We ran r2SCAN+D3(BJ)-ATM+SOC on a neutral C vacancy defect (next to 4 Ti and 2 W) in C2 Ti1 W1 (space group #25) (32-site supercell) and found that its density of states within about 0.4 eV of the Fermi energy is 0.674 states/eV per atom.

When Bi substituting for As (next to 4 Y and 2 Zr) in Y3ZrAs4 (space group Cmmm) (1 in 16) is calculated with PBEsol, the density of states within about 0.4 eV of the Fermi energy is 0.273 states/eV per atom.

We ran r2SCAN on Zn replacing Pt in Mn3 Nb2 Pt1 (space group #166) (substitution level 1/4) and found that its density of states within about 0.4 eV of the Fermi energy is 1.006 states/eV per atom.

When Ge substituting for Al in Nb4AlC2 (space group Cmcm) (1 in 4) is calculated with optB88-vdW, the density of states within about 0.4 eV of the Fermi energy is 0.430 states/eV per atom.

When Sr2Cu3O5 (space group Cmmm) is calculated with HSE06, the density of states within about 0.4 eV of the Fermi energy is 0.209 states/eV per atom.

When Al2 Sc1 Y1 (space group #123) is calculated with rSCAN, the density of states within about 0.4 eV of the Fermi energy is 0.446 states/eV per atom.

We ran SCAN on the neutral Mg self-interstitial in Al1 Ba2 Mg3 (space group #166) (24-site supercell) and found that its density of states within about 0.4 eV of the Fermi energy is 0.673 states/eV per atom.

When Al2 Fe3 Si1 (space group #194) is calculated with HISS, the density of states within about 0.4 eV of the Fermi energy is 0.236 states/eV per atom, the spin polarisation of the electronic states near the Fermi level is -12.47 % and the largest local spin magnetic moment μ$_{spin}$ is 2.430 μB.

We ran r2SCAN on Co3 Ga4 Ni1 Pt4 (space group #2) and found that its density of states within about 0.4 eV of the Fermi energy is 0.438 states/eV per atom, its spin polarisation of the electronic states near the Fermi level is -28.49 %, its largest local spin magnetic moment μ$_{spin}$ is 1.735 μB and its energy relative to the composition-weighted average of PtNiGa and PtCoGa in their C2/m forms is -1.583 meV atom⁻¹.

We ran r2SCAN+SOC on Cd substituting for Ga in Cr3GaN (space group R-3m) (1 in 7) and found that its density of states within about 0.4 eV of the Fermi energy is 0.940 states/eV per atom.

When Hf replacing Ca in Ca3 In1 O1 (space group #221) (substitution level 1/21) is calculated with HSE06, the density of states within about 0.4 eV of the Fermi energy is 0.359 states/eV per atom.

When Cu2 O1 Ti3 (space group #213) is calculated with r2SCAN+rVV10, the density of states within about 0.4 eV of the Fermi energy is 0.896 states/eV per atom.